Relaxed structures from a DFT study of interstitial O near the interface of amorphous HfO2 on amorphous InGa3Zn2O8

They can include metastable forms and reference structures, such as a clean host or a free molecule. Learned potentials proposed many of the starting structures, and made any amorphous part.

A periodic cell (Ga30Hf40In10O161Zn20, charge +1, net moment 1 μB), relaxed in r2SCAN:
261
Lattice="11 0 0 0 11 0 0 0 25.96" pbc="T T T"
O 6.297 8.391 0.018
Ga 0.868 4.84 0.199
O 0.612 1.321 0.368
Ga 1.811 9.348 0.553
O 4.516 5.74 0.745
O 4.289 10.986 0.663
O 0.514 8.064 0.843
O 3.45 8.455 0.913
Zn 4.763 1.891 0.98
O 10.277 5.835 0.956
In 9.717 2.44 1.085
O 7.692 9.954 1.334
Zn 7.271 0.848 1.724
O 1.835 5.51 1.684
O 7.179 5.864 1.714
Zn 7.083 7.963 1.783
In 9.796 9.805 1.825
O 1.047 10.369 1.936
Ga 1.396 1.3 2.111
Zn 5.704 4.575 2.08
Ga 4.504 9.772 2.093
O 3.152 2.03 2.169
O 6.213 2.62 2.152
Ga 0.515 6.773 2.278
O 9.011 7.779 2.347
O 0.581 3.038 2.372
O 9.328 0.855 2.464
Ga 8.892 5.614 2.541
In 3.471 6.767 2.462
O 8.893 3.726 2.559
Zn 2.627 3.842 2.695
O 5.237 8.08 2.859
O 5.781 0.06 2.987
O 1.714 7.86 3.166
O 4.237 4.897 3.381
O 3.353 10.171 3.483
Zn 7.548 2.874 3.634
O 10.586 5.805 3.567
Zn 4.061 1.021 3.688
Ga 1.51 9.674 3.722
Ga 0.153 4.069 3.878
O 1.163 0.768 4.048
O 10.298 9.644 3.985
O 8.173 6.046 4.311
In 10.078 0.803 4.494
In 9.053 7.952 4.501
Ga 6.752 10.662 4.481
O 1.888 4.264 4.562
Ga 5.456 7.881 4.71
O 7.1 8.896 4.707
O 8.02 0.998 4.936
O 3.473 6.904 4.871
O 10.224 2.972 5.028
O 6.612 3.559 5.122
Ga 3.451 5.055 5.157
O 3.686 1.98 5.252
Ga 7.218 5.193 5.587
O 1.614 9.357 5.587
O 5.891 6.44 5.73
O 5.881 0.269 5.984
In 1.889 1.271 5.983
Ga 2.747 8.048 6.092
Zn 5.05 2.916 6.162
O 4.563 8.715 6.322
O 9.733 7.92 6.467
O 10.803 0.361 6.557
Zn 10.995 9.358 6.66
Ga 7.473 1.16 6.769
Ga 10.422 3.416 6.796
O 4.049 4.537 6.837
Ga 4.723 10.407 7.08
O 1.052 2.682 7.286
O 7.935 5.187 7.315
O 10.526 5.169 7.265
O 3.022 0.058 7.378
Zn 5.638 7.268 7.407
O 9.082 2.346 7.599
O 6.289 2.352 7.569
Ga 9.112 6.622 7.617
O 2.009 7.475 7.678
O 8.318 10.793 7.785
Ga 9.934 0.664 8.238
Zn 0.938 5.894 8.21
O 7.395 7.678 8.216
O 5.745 10.417 8.606
O 0.365 9.876 8.659
In 7.661 3.614 8.767
Ga 4.212 4.696 8.757
Ga 7.443 9.453 8.827
Zn 1.839 2.626 8.948
O 4.531 6.71 8.883
Ga 2.183 10.366 8.869
O 3.825 2.851 9.108
Zn 5.497 1.524 9.15
O 10.187 6.907 9.213
Ga 2.829 7.425 9.403
O 5.983 4.674 9.527
O 2.365 5.495 9.533
O 3.44 9.207 9.556
O 1.992 0.789 9.978
O 7.21 1.927 9.959
Ga 10.693 8.702 9.98
O 9.968 1.087 10.1
In 6.338 6.662 10.145
O 8.932 9.386 10.104
O 8.829 4.166 10.532
O 6.42 8.847 10.465
O 1.323 7.869 10.566
Ga 4.867 9.9 10.614
O 1.255 3.185 10.687
Ga 9.565 5.887 10.698
O 4.874 0.727 10.758
Ga 8.283 0.945 11.005
Zn 0.573 0.379 11.165
In 3.378 2.096 11.164
O 8.158 6.893 11.17
Ga 1.889 4.891 11.359
O 3.591 4.141 11.575
O 10.976 5.253 11.661
Ga 7.951 8.846 11.661
In 10.439 2.99 11.784
O 0.028 9.608 11.833
O 5.22 6.651 11.909
Zn 7.577 3.801 12.114
O 7.659 10.702 12.206
O 4.514 9.413 12.359
O 8.452 2.083 12.49
Ga 1.121 8.089 12.462
Ga 4.802 5.034 12.556
O 2.075 6.368 12.757
O 2.998 1.082 12.914
O 0.169 1.281 12.858
O 6.013 3.809 13.132
Zn 5.701 8.092 13.155
O 1.354 3.768 13.304
O 10.591 7.405 13.349
O 7.604 8.265 13.357
Zn 10.316 10.463 13.44
O 8.726 4.766 13.563
Zn 3.432 10.283 13.595
O 9.921 3.909 13.777
Hf 0.264 5.527 13.816
O 2.118 8.676 13.99
Hf 7.375 0.856 14.082
Hf 1.783 2.056 14.131
O 4.201 5.293 14.317
Zn 8.979 7.496 14.498
Hf 3.15 6.977 14.658
O 8.836 10.729 14.714
O 5.697 1.874 14.941
O 4.921 7.935 14.917
O 0.285 10.533 15.103
Hf 5.231 3.812 15.23
O 6.147 10.476 15.217
O 8.487 2.165 15.317
O 1.62 5.746 15.293
O 3.036 10.826 15.412
O 3.165 2.875 15.482
O 10.021 5.875 15.529
Hf 8.812 4.174 15.716
O 6.94 4.947 15.707
O 0.665 1.932 15.811
Hf 9.946 0.844 16.087
O 8.019 7.867 16.128
Hf 1.507 9.428 16.166
Hf 4.715 0.588 16.292
Hf 6.195 8.742 16.371
O 2.703 7.702 16.555
O 10.946 8.039 16.753
O 10.947 4.021 16.964
Hf 0.587 6.104 17.02
Hf 1.872 2.967 17.186
O 5.201 3.973 17.23
O 4.757 9.783 17.495
O 9.99 10.377 17.518
O 5.459 7.2 17.585
O 6.041 1.172 17.712
O 8.41 4.295 17.667
Hf 6.737 5.559 17.849
Hf 9.088 8.47 17.79
O 3.497 1.746 17.855
O 9.54 1.83 17.869
O 2.092 10.08 17.903
O 2.132 4.845 17.969
O 7.363 9.594 17.99
Hf 3.644 8.088 18.401
O 1.047 1.764 18.633
O 8.177 6.806 18.689
Hf 10.059 3.631 18.84
Hf 5.257 2.77 18.88
O 10.726 5.749 18.867
O 1.671 7.541 19.025
Hf 10.153 0.445 19.241
Hf 2.685 0.461 19.344
Hf 6.545 10.995 19.337
O 6.11 4.678 19.523
O 3.836 6.409 19.63
O 10.101 8.39 19.575
O 6.963 2.067 19.864
Hf 1.784 5.636 19.898
O 4.66 0.922 20.013
O 3.434 9.425 20.021
O 8.848 4.492 20.214
O 0.806 10.73 20.193
O 8.453 10.796 20.15
O 0.732 3.913 20.288
Hf 9.431 6.457 20.428
O 9.877 2.086 20.459
O 4.132 3.422 20.451
Hf 0.899 8.732 20.541
O 6.203 9.775 20.991
O 2.36 1.577 21.145
Hf 4.725 5.311 21.183
Hf 7.62 3.291 21.309
O 0.386 6.75 21.276
O 8.069 7.671 21.338
Hf 0.569 2.328 21.517
O 2.656 5.588 21.732
Hf 8.157 9.61 21.846
Hf 4.4 9.041 21.854
Hf 4.193 2.004 22.033
O 6.612 4.897 22.032
O 5.301 7.177 22.003
O 10.298 9.442 21.972
O 2.306 8.42 22.094
O 9.109 5.656 22.44
O 6.208 2.148 22.52
O 4.217 10.952 22.526
O 4.22 3.973 22.915
Hf 7.241 6.661 22.949
O 8.685 2.813 22.964
O 0.466 3.488 23.129
Hf 1.643 6.753 23.07
O 0.434 0.939 23.227
O 7.233 8.694 23.518
O 8.7 10.758 23.514
Hf 10.702 10.155 23.774
Hf 9.642 4.385 23.893
O 3.166 1.707 24.031
O 0.365 8.199 23.985
O 4.283 8.911 24.015
Hf 7.093 2.192 24.406
O 3.111 6.357 24.405
O 0.322 5.784 24.514
O 5.803 5.963 24.483
Hf 3.923 10.848 24.557
O 6.067 0.298 24.678
Hf 1.26 2.183 24.66
O 8.51 6.518 24.717
Hf 4.137 4.48 24.798
O 1.911 10.283 24.95
O 8.037 3.896 25.11
Hf 7.508 9.965 25.153
O 5.419 2.999 25.408
Hf 10.205 7.345 25.395
Hf 4.64 7.452 25.361
O 10.675 3.493 25.532
O 2.33 3.817 25.485
O 9.611 9.403 25.523
Zn 7.209 5.468 25.817
O 8.186 1.246 25.901

A periodic cell (Ga30Hf40In10O161Zn20, charge +1, net moment 1 μB), relaxed in r2SCAN:
261
Lattice="11 0 0 0 11 0 0 0 25.96" pbc="T T T"
O 6.31 8.391 0.001
Ga 0.88 4.845 0.198
O 0.615 1.312 0.363
Ga 1.822 9.344 0.553
O 4.524 5.738 0.733
O 4.296 10.982 0.657
O 0.567 8.025 0.811
O 3.462 8.456 0.911
Zn 4.771 1.885 0.984
O 10.282 5.83 0.952
In 9.719 2.441 1.077
O 7.7 9.959 1.332
Zn 7.279 0.85 1.723
O 1.837 5.505 1.688
O 7.183 5.862 1.718
Zn 7.091 7.969 1.779
In 9.785 9.822 1.831
O 1.029 10.356 1.932
Ga 1.39 1.289 2.111
O 6.23 2.613 2.133
Zn 5.719 4.566 2.091
Ga 4.508 9.772 2.092
O 3.148 2.014 2.159
Ga 0.51 6.773 2.276
O 9.046 7.782 2.335
O 0.584 3.029 2.365
In 3.468 6.765 2.449
O 9.332 0.871 2.472
Ga 8.897 5.617 2.537
O 8.914 3.729 2.561
Zn 2.616 3.827 2.68
O 5.242 8.077 2.843
O 5.768 0.058 2.99
O 1.704 7.862 3.167
O 4.226 4.88 3.354
O 3.341 10.164 3.473
Zn 7.564 2.869 3.622
O 10.589 5.8 3.567
Zn 4.047 1.01 3.688
Ga 1.499 9.675 3.724
Ga 0.137 4.059 3.863
O 10.287 9.656 3.997
O 1.16 0.766 4.055
O 8.179 6.055 4.306
In 10.072 0.801 4.506
In 9.049 7.96 4.488
Ga 6.745 10.671 4.481
O 1.871 4.251 4.557
Ga 5.463 7.884 4.687
O 7.101 8.904 4.697
O 3.48 6.887 4.833
O 8.012 1.004 4.945
O 10.213 2.968 5.026
O 6.578 3.595 5.053
Ga 3.444 5.038 5.118
O 3.675 2.001 5.231
Ga 7.215 5.194 5.571
O 1.592 9.336 5.583
O 5.908 6.46 5.726
O 5.865 0.267 5.981
In 1.885 1.323 5.987
Ga 2.738 8.03 6.043
Zn 5.055 2.928 6.125
O 4.539 8.716 6.277
O 9.704 7.92 6.466
O 10.814 0.371 6.581
Zn 10.981 9.353 6.662
Ga 7.452 1.161 6.78
Ga 10.383 3.394 6.795
O 4.029 4.552 6.805
Ga 4.7 10.397 7.062
O 1.048 2.742 7.288
O 10.519 5.147 7.296
O 7.951 5.158 7.294
O 3.005 0.066 7.358
Zn 5.605 7.298 7.381
O 6.278 2.378 7.525
O 9.066 2.327 7.604
Ga 9.118 6.596 7.591
O 2.007 7.41 7.622
O 8.306 10.759 7.766
Zn 1.075 5.761 8.039
Ga 9.904 0.648 8.243
O 7.365 7.626 8.269
O 5.725 10.296 8.575
Ga 4.195 4.694 8.711
O 0.345 9.825 8.659
In 7.635 3.613 8.793
O 4.486 6.736 8.842
Ga 7.424 9.433 8.802
Ga 2.146 10.391 8.845
Zn 1.754 2.662 8.992
Zn 5.438 1.538 9.098
O 3.751 2.901 9.1
O 10.117 6.936 9.206
Ga 2.778 7.425 9.372
O 5.957 4.708 9.486
O 2.373 5.473 9.519
O 3.371 9.202 9.53
O 1.913 0.81 9.942
O 7.179 1.913 9.881
Ga 10.689 8.693 10.014
O 9.935 1.015 10.094
In 6.26 6.69 10.09
O 8.894 9.306 10.133
O 8.889 4.134 10.54
Ga 9.745 5.746 10.544
O 6.406 8.832 10.498
O 1.298 7.808 10.574
Ga 4.81 9.892 10.583
O 4.778 0.696 10.659
O 1.243 3.186 10.775
Ga 8.275 1.129 11.005
In 3.349 2.076 11.13
Zn 0.524 0.404 11.165
O 8.225 6.72 11.214
Ga 1.939 4.909 11.352
O 3.585 4.087 11.69
O 0.063 5.308 11.679
Ga 7.864 9.12 11.673
O 0.044 9.586 11.828
O 5.201 6.604 11.865
In 10.518 3.025 12.075
O 7.556 10.866 12.189
O 4.464 9.352 12.311
O 8.496 2.146 12.539
Zn 7.906 4.054 12.478
Ga 4.9 4.972 12.539
O 7.937 6.164 12.476
Ga 1.149 8.061 12.471
O 2.103 6.345 12.786
O 3.015 1.079 12.895
O 0.201 1.201 12.928
Zn 5.646 8.054 13.115
O 6.172 3.837 13.182
O 7.609 8.282 13.263
O 1.199 3.686 13.441
O 10.615 7.421 13.392
Zn 10.358 10.416 13.456
Zn 3.446 10.273 13.555
O 9.552 4.256 13.689
Hf 0.214 5.51 13.846
O 2.143 8.654 14.011
Hf 7.39 0.914 14.092
Hf 1.855 1.979 14.207
O 4.262 5.269 14.305
Zn 9.037 7.587 14.507
Hf 3.156 6.919 14.651
O 8.834 10.726 14.668
O 4.936 7.902 14.902
O 5.713 1.885 14.956
O 0.258 10.458 15.147
Hf 5.322 3.832 15.234
O 6.153 10.482 15.202
O 8.549 2.166 15.322
O 1.618 5.716 15.306
O 3.006 10.908 15.357
O 3.187 2.886 15.5
O 10.022 5.912 15.572
O 7.077 4.923 15.662
Hf 8.938 4.148 15.793
O 0.698 1.861 15.867
Hf 9.959 0.804 16.094
O 8.046 7.933 16.085
Hf 1.562 9.413 16.154
Hf 4.721 0.578 16.288
Hf 6.187 8.738 16.351
O 2.704 7.654 16.566
O 10.974 8.065 16.776
O 10.953 4.021 16.951
Hf 0.632 6.146 17.041
Hf 1.888 2.969 17.202
O 5.288 3.983 17.225
O 4.715 9.755 17.415
O 9.934 10.377 17.544
O 5.489 7.18 17.576
O 6.043 1.147 17.715
O 8.43 4.263 17.722
Hf 9.085 8.472 17.799
O 3.517 1.757 17.862
O 9.585 1.833 17.869
Hf 6.778 5.544 17.868
O 2.093 10.114 17.885
O 2.15 4.836 17.986
O 7.329 9.563 18.014
Hf 3.669 8.054 18.405
O 1.071 1.789 18.669
O 8.203 6.799 18.679
Hf 5.284 2.766 18.884
Hf 10.096 3.627 18.871
O 10.748 5.736 18.869
O 1.689 7.531 19.019
Hf 10.177 0.452 19.249
Hf 2.707 0.465 19.348
Hf 6.573 10.996 19.359
O 6.138 4.681 19.536
O 3.858 6.393 19.632
O 10.117 8.382 19.574
O 6.988 2.071 19.854
Hf 1.803 5.63 19.914
O 4.684 0.92 20.013
O 3.477 9.417 19.996
O 8.881 4.489 20.239
O 0.834 10.724 20.189
O 8.478 10.798 20.156
O 0.753 3.918 20.316
Hf 9.456 6.454 20.441
O 9.898 2.083 20.472
O 4.161 3.418 20.452
Hf 0.908 8.729 20.543
O 6.228 9.782 21.005
O 2.385 1.575 21.149
Hf 4.746 5.306 21.203
Hf 7.636 3.289 21.318
O 0.406 6.746 21.276
O 8.085 7.667 21.33
Hf 0.593 2.321 21.533
O 2.679 5.591 21.741
Hf 4.419 9.04 21.853
Hf 8.183 9.605 21.854
Hf 4.213 2.004 22.044
O 6.635 4.894 22.043
O 5.322 7.177 21.998
O 10.325 9.443 21.967
O 2.324 8.421 22.08
O 9.135 5.669 22.448
O 6.229 2.141 22.513
O 4.231 10.95 22.521
O 4.24 3.973 22.918
O 8.701 2.819 22.97
Hf 7.265 6.663 22.957
O 0.484 3.486 23.137
Hf 1.662 6.757 23.079
O 0.458 0.938 23.226
O 7.267 8.69 23.519
O 8.728 10.753 23.515
Hf 10.725 10.155 23.78
Hf 9.655 4.39 23.905
O 3.183 1.704 24.031
O 0.374 8.196 23.975
O 4.294 8.907 24.007
Hf 7.108 2.193 24.413
O 3.126 6.357 24.402
O 0.338 5.784 24.512
O 5.819 5.963 24.479
Hf 3.937 10.843 24.556
O 6.08 0.295 24.673
Hf 1.276 2.184 24.667
O 8.526 6.502 24.721
Hf 4.153 4.482 24.808
O 1.921 10.279 24.947
O 8.054 3.892 25.122
Hf 7.525 9.971 25.165
O 5.431 2.996 25.405
Hf 10.218 7.348 25.398
Hf 4.66 7.455 25.362
O 10.692 3.493 25.533
O 2.346 3.817 25.49
O 9.636 9.402 25.53
Zn 7.218 5.466 25.822
O 8.208 1.241 25.882

A periodic cell (Ga30Hf40In10O161Zn20, charge +2), relaxed in r2SCAN:
261
Lattice="11 0 0 0 11 0 0 0 25.96" pbc="T T T"
O 6.31 8.381 0.02
Ga 0.867 4.836 0.205
O 0.605 1.32 0.371
Ga 1.812 9.344 0.555
O 4.521 5.733 0.74
O 4.295 10.986 0.662
O 0.5 8.072 0.855
O 3.453 8.451 0.908
Zn 4.756 1.893 0.979
O 10.276 5.835 0.965
In 9.715 2.436 1.088
O 7.677 9.951 1.338
Zn 7.258 0.841 1.726
O 1.84 5.51 1.683
O 7.183 5.864 1.711
Zn 7.087 7.958 1.778
In 9.806 9.8 1.822
O 1.056 10.371 1.937
Ga 1.396 1.301 2.114
Zn 5.71 4.572 2.085
Ga 4.506 9.771 2.09
O 3.153 2.032 2.17
O 6.22 2.614 2.153
Ga 0.525 6.771 2.283
O 8.992 7.785 2.343
O 0.579 3.042 2.375
O 9.318 0.845 2.46
Ga 8.897 5.609 2.543
In 3.48 6.768 2.461
O 8.881 3.721 2.557
Zn 2.632 3.845 2.697
O 5.245 8.082 2.853
O 5.788 0.066 2.986
O 1.725 7.862 3.162
O 4.245 4.898 3.38
O 3.362 10.172 3.484
O 10.589 5.807 3.569
Zn 4.061 1.022 3.69
Zn 7.557 2.858 3.652
Ga 1.516 9.675 3.721
Ga 0.163 4.072 3.889
O 1.164 0.768 4.046
O 10.299 9.637 3.976
O 8.174 6.043 4.307
In 10.079 0.797 4.495
In 9.049 7.953 4.505
Ga 6.753 10.665 4.488
O 1.899 4.27 4.561
Ga 5.456 7.884 4.709
O 7.1 8.899 4.706
O 8.019 1.008 4.932
O 3.479 6.91 4.867
O 10.225 2.972 5.027
O 6.609 3.557 5.127
Ga 3.463 5.063 5.159
O 3.683 1.977 5.256
Ga 7.219 5.193 5.587
O 1.618 9.361 5.584
O 5.892 6.44 5.726
O 5.881 0.277 5.986
In 1.885 1.258 5.988
Ga 2.752 8.053 6.092
Zn 5.047 2.913 6.165
O 4.567 8.718 6.322
O 9.735 7.919 6.466
O 10.801 0.356 6.551
Zn 0.001 9.351 6.663
Ga 7.478 1.166 6.773
Ga 10.42 3.413 6.797
O 4.053 4.536 6.838
Ga 4.726 10.408 7.084
O 1.048 2.674 7.288
O 7.935 5.187 7.313
O 10.526 5.166 7.265
O 3.025 0.058 7.381
Zn 5.641 7.267 7.405
O 9.076 2.342 7.595
O 6.283 2.354 7.574
Ga 9.114 6.622 7.618
O 2.01 7.479 7.675
O 8.318 10.793 7.782
Ga 9.937 0.659 8.236
Zn 0.939 5.896 8.204
O 7.395 7.677 8.217
O 5.747 10.422 8.61
O 0.365 9.882 8.658
In 7.664 3.62 8.768
Ga 4.214 4.699 8.759
Ga 7.445 9.453 8.825
Zn 1.841 2.627 8.947
O 4.533 6.711 8.881
Ga 2.185 10.368 8.873
O 3.826 2.852 9.111
Zn 5.497 1.532 9.155
O 10.187 6.908 9.212
Ga 2.831 7.427 9.4
O 5.986 4.676 9.531
O 2.366 5.497 9.528
O 3.442 9.208 9.557
O 1.992 0.791 9.982
O 7.208 1.933 9.963
Ga 10.694 8.703 9.976
O 9.967 1.091 10.097
In 6.34 6.666 10.143
O 8.933 9.389 10.099
O 8.831 4.168 10.533
O 6.422 8.848 10.467
O 1.324 7.871 10.563
Ga 4.87 9.903 10.61
O 1.261 3.187 10.687
Ga 9.566 5.89 10.698
O 4.871 0.731 10.755
Ga 8.285 0.944 11.002
Zn 0.568 0.376 11.161
In 3.374 2.098 11.169
O 8.161 6.897 11.175
Ga 1.891 4.897 11.351
O 3.59 4.144 11.573
O 10.98 5.254 11.658
Ga 7.957 8.848 11.657
In 10.44 2.992 11.78
O 0.023 9.608 11.832
O 5.219 6.657 11.91
Zn 7.573 3.801 12.109
O 7.666 10.7 12.206
O 4.519 9.419 12.362
O 8.449 2.082 12.489
Ga 1.119 8.091 12.459
Ga 4.8 5.038 12.555
O 2.075 6.371 12.756
O 3.004 1.077 12.922
O 0.168 1.282 12.854
O 6.011 3.813 13.132
Zn 5.702 8.094 13.151
O 1.353 3.765 13.309
O 10.59 7.406 13.351
O 7.604 8.271 13.358
Zn 10.31 10.463 13.437
O 8.719 4.767 13.56
Zn 3.432 10.284 13.597
O 9.916 3.914 13.77
Hf 0.268 5.526 13.812
O 2.119 8.681 13.986
Hf 7.375 0.859 14.08
Hf 1.776 2.051 14.131
O 4.198 5.296 14.316
Zn 8.979 7.493 14.5
Hf 3.149 6.98 14.655
O 8.833 10.727 14.717
O 5.7 1.878 14.939
O 4.923 7.939 14.913
O 0.286 10.538 15.097
Hf 5.23 3.816 15.226
O 6.14 10.481 15.217
O 8.487 2.167 15.314
O 1.621 5.748 15.292
O 3.037 10.819 15.415
O 3.167 2.863 15.485
O 10.02 5.875 15.525
Hf 8.808 4.174 15.709
O 6.936 4.953 15.704
O 0.663 1.932 15.814
Hf 9.944 0.844 16.086
O 8.015 7.865 16.129
Hf 1.499 9.428 16.164
Hf 4.713 0.602 16.289
Hf 6.194 8.751 16.367
O 2.701 7.709 16.55
O 10.944 8.037 16.752
O 10.944 4.022 16.963
Hf 0.581 6.101 17.013
Hf 1.871 2.964 17.185
O 5.202 3.975 17.227
O 4.761 9.791 17.5
O 10.001 10.377 17.519
O 5.45 7.208 17.585
O 6.038 1.176 17.713
O 8.406 4.299 17.661
Hf 6.734 5.567 17.837
Hf 9.089 8.471 17.79
O 3.494 1.747 17.86
O 9.534 1.83 17.869
O 2.103 10.066 17.906
O 2.13 4.843 17.968
O 7.367 9.6 17.986
Hf 3.639 8.112 18.389
O 1.042 1.76 18.634
O 8.177 6.809 18.687
Hf 10.05 3.632 18.834
Hf 5.253 2.773 18.878
O 10.729 5.748 18.868
O 1.677 7.54 19.033
Hf 10.151 0.449 19.24
Hf 2.681 0.461 19.346
Hf 6.542 10.995 19.334
O 6.093 4.696 19.516
O 3.838 6.415 19.63
O 10.103 8.387 19.577
O 6.957 2.071 19.869
Hf 1.778 5.627 19.891
O 4.656 0.923 20.017
O 3.431 9.426 20.029
O 8.451 10.796 20.149
O 8.835 4.495 20.204
O 0.804 10.729 20.193
O 0.727 3.912 20.292
O 4.128 3.423 20.448
Hf 9.433 6.454 20.425
O 9.864 2.09 20.464
Hf 0.9 8.732 20.544
O 6.204 9.773 20.991
O 2.353 1.578 21.146
Hf 4.739 5.306 21.181
Hf 7.639 3.278 21.314
O 0.389 6.744 21.281
O 8.073 7.668 21.339
Hf 0.561 2.327 21.522
O 2.674 5.598 21.724
Hf 8.159 9.608 21.841
Hf 4.404 9.039 21.853
Hf 4.187 1.998 22.026
O 6.62 4.886 22.029
O 5.308 7.172 22.001
O 10.3 9.439 21.976
O 2.304 8.418 22.102
O 9.112 5.643 22.435
O 6.203 2.153 22.525
O 4.214 10.949 22.524
O 4.218 3.977 22.911
Hf 7.244 6.652 22.944
O 8.687 2.803 22.979
O 0.466 3.49 23.134
Hf 1.637 6.756 23.073
O 0.43 0.939 23.23
O 7.239 8.686 23.52
O 8.697 10.757 23.514
Hf 10.701 10.153 23.777
Hf 9.639 4.385 23.903
O 3.164 1.707 24.029
O 0.365 8.197 23.994
O 4.291 8.91 24.016
Hf 7.085 2.186 24.407
O 3.112 6.356 24.406
O 0.323 5.783 24.522
O 5.805 5.96 24.48
Hf 3.918 10.848 24.555
O 6.065 0.295 24.671
Hf 1.257 2.181 24.662
O 8.516 6.495 24.713
Hf 4.132 4.478 24.803
O 1.91 10.281 24.952
O 8.037 3.881 25.126
Hf 7.506 9.963 25.142
O 5.415 2.997 25.408
Hf 10.201 7.341 25.401
Hf 4.64 7.449 25.354
O 10.674 3.492 25.538
O 2.33 3.815 25.489
O 9.602 9.4 25.528
Zn 7.204 5.458 25.814
O 8.17 1.228 25.914
